DFT results

With r2SCAN+rVV10, for its lowest face, we obtain for hexagonal BaPt in No. 194 a γs of 0.74 J m⁻² and a Φ of 1.98 eV.